lanthanum iridium boride (LaIr12B6) (space group No. 166) / r2SCAN / unscreened Drude plasma energy 2.69 eV / lowest unscreened intraband plasma energy over electric-field directions 2.64 eV / α_s (opaque sample) 42 % / visible light transmittance of a 10 nm film 17 % / bandwidth of hyperbolic dispersion 0.00 eV / average interband ε₂ between 800 and 2500 nm 37
zirconium molybdenum sulfide (ZrMo6S8) (space group No. 148) / r2SCAN with spin–orbit coupling / spin-orbit-induced spin splitting in the valence band 0.00 meV / k-linear spin-splitting coefficient of the valence band 0.00 eV Å / conduction-band spin splitting 0.00 meV / conduction-band spin-splitting coefficient α 0.00 eV Å